amorphous Si3N4 with 4.3×10¹⁴ cm⁻² NH2 and 4.3×10¹⁴ cm⁻² NH, reaction Zr(NMe2)4 → ZrC8H24N4* (in which the surface's N-Si bond parts; Zr(NMe2)4 = tetrakis(dimethylamido)zirconium), surface cell area 1.16 nm² | HSE06-D3(BJ)//r2SCAN+rVV10 (remark: r2SCAN+rVV10 missed its lab check on barriers; its edge-sharing tetrahedra may be unusually reactive; one patch of a glass that a learned potential made; the slab has a lower form) | activation barrier (from the adsorbed state) 1.29 eV | transition-state energy (relative to the separated reactants) -0.02 eV
OH-terminated SiO2(101) (α-cristobalite, single silanols, 4.9 OH nm⁻²), etch step (*O)2SiF2 + CF4(g) → (*O)SiF3 + *OCF3 (CF4 breaking the Si-O back bond; once the site has reacted with 1 HF), cell area 1.63 nm² | HSE06-D3(BJ)//r2SCAN+rVV10 (remark: r2SCAN+rVV10 missed its lab check on barriers) | activation barrier (from the adsorbed state) 3.48 eV | transition-state energy (relative to the separated reactants) 3.32 eV | reverse barrier 2.93 eV | overall barrier (largest rise from any state to a later one) 3.48 eV
Si(110) surface with each topmost Si atom bonded to one H atom, etch step (*Si)(*SiH)2SiF + HF(g) → (*SiH)2SiF2 + *SiH (HF breaking the Si-Si back bond), cell area 1.25 nm² | HSE06-D3(BJ)//r2SCAN+rVV10 (remark: r2SCAN+rVV10 missed its lab check on barriers) | activation barrier (from the adsorbed state) 1.87 eV | transition-state energy (relative to the separated reactants) 1.60 eV | reverse barrier 2.38 eV
hydroxylated m-ZrO2(-111) slab carrying 4.5 bridging OH per nm², reaction Hacac → acac* + H* (by O-H scission; Hacac = acetylacetone (enol)), surface cell area 1.33 nm² | rev-vdW-DF2//r2SCAN+rVV10 (remark: r2SCAN+rVV10 missed its lab check on barriers; a lower path may exist) | activation barrier (from the adsorbed state) 0.15 eV | transition-state energy (relative to the separated reactants) -0.87 eV
fluorinated w-ZnO(10-10) (11.9 F/nm²), ligand transfer F* + SiCl2(CH3)2 → Cl* + SiFCl(CH3)2, which hands Cl to a top Zn atom (originally bonded to 4 F and 1 O), 1.34 nm² supercell | r2SCAN+rVV10 (remark: this method missed its lab check on barriers; a higher saddle may lie on the way; the surface is metastable, as it has a lower form) | activation barrier (from the adsorbed state) 0.60 eV | transition-state energy (relative to the separated reactants) -0.08 eV | reverse barrier (from the adsorbed products) 1.41 eV | overall barrier (largest rise from any state to a later one, desorption included) 0.60 eV
unpassivated, adsorbate-free Si(001) surface, 2×1, reaction SiH3CH3(g) → SiH2CH3* + H* (dissociative adsorption; SiH2CH3 goes to the Ge atom and H to the Si atom) at the two atoms of one dimer (bare Si and bare Ge), 2.36 nm² supercell | HSE06-D3(BJ)//r2SCAN+rVV10 (remark: r2SCAN+rVV10 missed its lab check on barriers) | activation barrier (from the adsorbed state) 0.50 eV | transition-state energy (relative to the separated reactants) -0.28 eV | reverse barrier 1.84 eV | overall barrier (largest rise from any state to a later one) 0.50 eV
bare Ru(0001) surface, reaction TiCl2* → TiCl* + Cl* (further dissociation; following TiCl4 → TiCl3* + Cl* and then TiCl3* → TiCl2* + Cl*; the grafted Ti is bonded to four Ru of the surface), 1.01 nm² supercell | rev-vdW-DF2//r2SCAN+rVV10 (remark: not checked against measurements) | activation barrier 0.69 eV | reverse barrier 0.02 eV
clean (100) surface of TiN, reaction Hthd → C11H19O2* + H* (by C-H scission, with the H going to the surface's N; Hthd = 2,2,6,6-tetramethyl-3,5-heptanedione (enol)), surface cell area 1.78 nm² | RPBE//r2SCAN+rVV10 (remark: r2SCAN+rVV10 missed its lab check on barriers) | activation barrier (from the adsorbed state) 1.75 eV | transition-state energy (relative to the separated reactants) 2.29 eV
unpassivated, adsorbate-free Ge(001) surface, 2×1, reaction Ga (second layer) + Ge (top layer) → Ga (top layer) + Ge (second layer) (direct exchange between the top two layers; the two bonded atoms swap places directly, with no adatom or vacancy to help), 2.56 nm² supercell | r2SCAN+rVV10 (remark: not checked against measurements) | activation barrier 1.17 eV | reverse barrier 1.43 eV | overall barrier (largest rise from any state to a later one) 1.17 eV
amorphous TiO2 with 4.1 OH per nm², reaction OH* + Hacac → acac* + H2O (Hacac = acetylacetone (enol)), 1.46 nm² cell | HSE06-D3(BJ)//r2SCAN+rVV10 (remark: r2SCAN+rVV10 missed its lab check on barriers; one patch of a glass that a learned potential made) | activation barrier (from the adsorbed state) 0.01 eV | transition-state energy (relative to the separated reactants) -1.16 eV
bare Mo(110) surface, reaction C4H10N* → C4H9* + HN* at a full inhibitor layer of butylamine (bound by BuNH2 → C4H10N* + ½ H2; 5.9 per nm²), surface cell area 1.54 nm² | r2SCAN+rVV10 (remark: this method missed its lab check on layers' densities and losses) | activation barrier 1.37 eV
Hf2Si2O5N2 in the amorphous state, reaction Si-O + HF → Si-F + H-O of one molecule with one Si-O bond, at one 1.6 Å bond picked for a low transition state, with the attacked Si bonded to 3 O and 1 N, and the leaving O to 1 Si and 1 Hf at an angle of 137° to the bond | r2SCAN+rVV10 (remark: barely checked against measurements; a learned potential made the glass; other bonds change too; probably about 0.2 eV too low, to judge by coupled cluster on molecules; the search is unsure in glasses with a metal; the highest of 2 saddles; includes the molecule's move from another atom, where it may react more easily; the attacked bond doesn't fully break) | activation barrier (from the molecule's lowest state beside the bond) 0.06 eV
otherwise hydrogen-covered germanium (001)-(2×1) surface, reaction Si2H6(g) → SiH3* + SiH3* (dissociative adsorption; SiH3 goes to the Ge atom and SiH3 to the Sn atom) at the two atoms of one dimer (bare Ge and bare Sn), 2.56 nm² supercell | HSE06-D3(BJ)//r2SCAN+rVV10 with a ωB97M-V cluster correction (remark: r2SCAN+rVV10 missed its lab check on barriers) | activation barrier (from the adsorbed state) 0.36 eV | transition-state energy (relative to the separated reactants) -0.20 eV | reverse barrier 1.80 eV | overall barrier (largest rise from any state to a later one) 0.36 eV
amorphous Ta2O5 with 4.7 OH per nm², reaction HfCp2Cl2 → Hf(C5H5)2Cl* + Cl* (HfCp2Cl2 = dichlorobis(cyclopentadienyl)hafnium), 1.27 nm² cell | r2SCAN+rVV10 (remark: this method missed its lab check on barriers; one patch of a glass that a learned potential made; the slab has a lower form) | activation barrier (from the adsorbed state) 0.47 eV | transition-state energy (relative to the separated reactants) -1.00 eV
Cu(100), with half a layer of Cl in fourfold hollows (c(2×2)), reaction Cl* + H2 → H* + HCl, 1.01 nm² cell | r2SCAN+rVV10 (remark: this method missed its lab check on barriers) | activation barrier (from the adsorbed state) 1.37 eV | transition-state energy (relative to the separated reactants) 1.32 eV
clean monoclinic HfO2(-111) surface, etch step Cl2(g) → Cl (on 1 Hf and 1 O) + Cl (on 1 Hf) (Cl2 breaking its Cl-Cl bond), 1.31 nm² supercell | ωB97M-V//r2SCAN+rVV10 (remark: not checked against measurements; a higher saddle may lie on the way; the saddle covers only a later part of the step) | activation barrier (from the adsorbed state) 0.18 eV | transition-state energy (relative to the separated reactants) -0.32 eV
chlorine-terminated Ge(111) surface, reaction GeH2(g) + Cl* → GeH2Cl* (insertion in a surface bond) at a surface Ge atom, 1.25 nm² supercell | rev-vdW-DF2//r2SCAN+rVV10 (remark: not checked against measurements; other bonds change too; the saddle may be that of another motion) | activation barrier (from the adsorbed state) 0.44 eV | transition-state energy (relative to the separated reactants) -0.52 eV | reverse barrier 1.55 eV
H-precovered 4H-SiC(0001) surface with bilayer steps, bare only where the reaction needs open sites, reaction H2(g) + Cl* → H* + HCl(g) (exchange with a surface group; the two bonds swap partners) at a surface C atom at a step's edge, H on an adjacent C, 2.62 nm² surface cell | HSE06-D3(BJ)//r2SCAN+rVV10 (remark: not checked against measurements; other bonds change too) | activation barrier (from the adsorbed state) 2.76 eV | transition-state energy (relative to the separated reactants) 2.68 eV | reverse barrier (from the adsorbed products) 4.11 eV
amorphous Al2O3 with 7.2 OH/nm², reaction O-H* + SiMe3(OMe) → O-SiMe3* + MeOH (SiMe3(OMe) = methoxytrimethylsilane), surface cell area 1.11 nm² | optB88-vdW//r2SCAN+rVV10 (remark: r2SCAN+rVV10 missed its lab check on barriers; crowded by its periodic images; one patch of a glass that a learned potential made; the slab has a lower form) | activation barrier (from the adsorbed state) 1.34 eV | transition-state energy (relative to the separated reactants) 0.08 eV
fluorinated rutile GeO2(110), with 5.6 terminal F and 5.6 bridging F per nm², etch step *GeF2 + HCl(g) → *GeF2-Cl + H (on 1 O) (HCl splitting its H-Cl bond), at a site with one Ge that starts bonded to O at 1.84, O at 1.84, O at 1.86, O at 1.86, F at 1.92 and F at 1.92 Å, 1.07 nm² cell | HSE06-D3(BJ)//r2SCAN+rVV10 (remark: not checked against measurements; sensitive to the slab's thickness) | activation barrier (from the adsorbed state) 2.47 eV | transition-state energy (relative to the separated reactants) 2.19 eV
otherwise clean Si0.75Ge0.25(001)-(2×1) strained to the Si lattice constant (−1.0%), reaction Cl* + H* → HCl(g) (recombinative desorption) at the two atoms of one dimer (Si-Cl and Ge-H), 2.36 nm² supercell | rev-vdW-DF2//r2SCAN+rVV10 (remark: r2SCAN+rVV10 missed its lab check on barriers; no saddle was found; one random arrangement of the alloy) | activation barrier 2.11 eV | overall barrier (largest rise from any state to a later one, desorption included) 2.11 eV
Nb(110) with 0.8×10¹⁴ cm⁻² Br adsorbed on the terrace, etch step *NbBr + *Br → NbBr2(g) (the Nb is an adatom, and takes Br from the terrace), 1.23 nm² supercell | RPBE//r2SCAN+rVV10 (remark: not checked against measurements; its electronic state is in doubt) | activation barrier 0.29 eV